{"formula": "C15 Laves phase BaPd2", "sg": "Fd-3m", "case": "Ag substituting for Pd, 1 in 16", "xc": "PET-MAD-S 1.6 (machine-learned potential)", "energy of substitution [eV]": 0.6}
{"formula": "FePtPdNi", "sg": "Pmmm", "xc": "PET-OMat-S (machine-learned potential)", "modulus of rigidity (Hill average) [GPa]": 84.18, "Hill-averaged Young's modulus [GPa]": 210.7, "ν (Hill average)": 0.252}
{"formula": "(11-20) rhombohedral Li2BiNbO6 surface", "sg": "R-3", "case": "slab thickness = 7.9 Å", "xc": "PBE", "EA [eV]": 6.0}
{"formula": "cubic germanium nitride", "sg": "I-43d", "case": "C_N, 1 in every 16 substituted", "xc": "PBEsol", "calculated largest gap near E_F [eV]": 0.707, "calculated energy gap between occupied and unoccupied states [eV]": 0.707}